Computed values

With hybrid DFT (HSE06), we obtain for CaAlF6 (calcium aluminum fluoride) (space group #225) an atomic volume of 16.6 Å³ per atom.

With hybrid DFT (HSE06), we obtain for Ba2MnH7 (barium manganese hydride) (space group #8) a formation energy per atom of -0.32 eV per atom.

With DFT (r2SCAN), we obtain for CuGa2AsTe2 (space group I-4m2) a minimum optical phonon frequency ω_min at the Γ point (imaginary modes negative) of 54.32 cm⁻¹, a lattice thermal conductivity at 300 K, averaged over x, y and z of 13.45 W/m-K, an in-plane (⊥ c) lattice thermal conductivity at 300 K of 15.31 W/m-K and a direction-averaged lattice contribution to the thermal conductivity at 300 K with every element isotopically pure of 13.85 W/m-K.

Calculations on CaIr2BP (space group I4mm) with PET-OMat-S (machine-learned potential) yield an atomic volume of 15.6 Å³ per atom.

With hybrid DFT (HSE06), we obtain for Mn2CoAl intermetallic (space group #216) (+3% shear strain between [110] and [001]) (remark: doubtful: the run may have ended in a false, metastable or unconverged electronic or spin state) a total magnetic moment per atom of 2.12 Bohr magnetons per atom. Experimentally, unstrained Mn2CoAl (inverse Heusler, F-43m) has a saturation moment per atom of 0.5 μB.

Calculations on S2 Te1 Zn3 (space group #156) with GLLB-SC yield a conduction-band effective mass of 0.16 m_0.

With PET-OMat-S (machine-learned potential), we obtain for Ge1 Si1 W1 (space group #153) a bulk modulus B of 188 GPa.

With DFT-PBEsol, we obtain for AgInGa4Te4Se4 (space group P-42m) a Debye temperature from elastic wave velocities of 188.6 K.

Calculations on ScNb2Mn3 intermetallic (space group #123) (at 8 GPa) with DFT (LDA) (remark: doubtful: the result may owe much to the strain of another method's geometry) yield a total magnetic moment per atom of 0.11 Bohr magnetons per atom.

With WC, we obtain for TiPdIrAu intermetallic (space group #119) (on the lattice of TiPdNiAu) a density of states within about 0.2 eV of the Fermi energy of 0.493 states/eV per atom and a mean Fermi speed of 4.293 10⁵ m/s.

Calculations on ScLa2Y (space group I-4m2) with DFT-PBEsol (remark: doubtful) yield a bulk resistivity at room temperature of 152.4 μΩ-cm.

With hybrid DFT (HSE06), we obtain for Sc2Se (scandium selenide) (space group #129) (remark: without LO-TO splitting) a highest-frequency Γ mode without LO–TO splitting of 248 cm⁻¹.

With DFT-PBEsol, we obtain for Cd2HgBeS4 (cadmium mercury beryllium sulfide) (space group #160) a conduction-band effective mass of 0.12 m_0.

Calculations on V2ZrN (vanadium zirconium nitride) (space group #65) with HISS (remark: doubtful: the k-mesh, or the interpolation on it, may be too coarse; without LO-TO splitting) yield a highest-frequency Γ mode without LO–TO splitting of 649 cm⁻¹.

With SCAN, we obtain for MnHfO3 (manganese hafnium oxide) (space group #148) (on the lattice of MnPtO3) a largest local spin magnetic moment μ_spin of 4.489 μ_B.

With PBEsol+DMFT, we obtain for AlNiP (aluminum nickel phosphide) (space group #139) a largest long-lived d-shell local moment in the paramagnetic state of 0.062 μ_B, a largest instantaneous d-shell moment m_inst of 0.944 μ_B and a quasi-particle mass in units of the bare band mass of 1.138.